Crystal; System; Theory; Photon energy at which absorption reaches 1 per μm [eV]; Long-wave refractive index by independent particles; expt.
zincite (ZnO); gap: 4.59, wavelength: 222; Independent particles on r2SCAN's bands; 4.59; 1.80; refractive index 2 (wurtzite, 300 K)